{"formula": "RbNa2Au3Bi2", "sg": "R-3m", "case": "cesium dopant on a rubidium site, substitution level 1/4", "xc": "vdW-DF", "computed widest gap in the density of states around E_F [eV]": 0.287, "computed HOMO-LUMO energy gap ΔE_HL [eV]": 0.287}
{"formula": "La8Ge3Se5", "sg": "R-3m", "case": "Cl substituting for Se (site 1 of 3), 1 in 10", "xc": "SevenNet-l3i5 (machine-learned potential)", "substitution energy E_sub [eV]": 0.39}
{"formula": "MgTm", "sg": "Pm-3m", "case": "(110) slab, 5.4 Å thin film", "xc": "DFT (PBEsol)", "E_vac − E_F [eV]": 3.37}
{"formula": "IrNi5", "sg": "Amm2", "case": "(010) surface, 5.1 Å film", "xc": "DFT-LDA", "density of states within about 0.2 eV of the Fermi energy [states/eV per atom]": 2.106, "electron spin polarization in an energy window around E_F [%]": -52.34, "maximum local spin moment [Bohr magnetons]": 0.834}
{"formula": "LaAg4Zn", "sg": "F-43m", "xc": "DFT (PBEsol)", "density of states within about 0.4 eV of the Fermi energy [states/eV per atom]": 0.462}
{"formula": "Sr2Cu2In2Se5S", "sg": "Cm", "xc": "r2SCAN meta-GGA", "E_form [eV/atom]": -1.08}
{"formula": "MgSnN2", "sg": "I-42d", "case": "(110) slab, 5.1 Å thin film", "xc": "HSE06 hybrid DFT", "ionization potential [eV]": 5.49}
{"formula": "RhAsTe", "sg": "P2_13", "xc": "HSE06 hybrid DFT", "lattice constant a [Å]": 6.160, "volumetric mass density [g/cm3]": 8.678, "average nearest-neighbor distance [Å]": 2.536, "mean nearest-neighbour (NN) distance of tellurium for a coordination number of 4 [Å]": 2.616, "measured": "RhAsTe (pyrite type, Pa-3): density = 8.66 g/cm³ (298 K, X-ray density)"}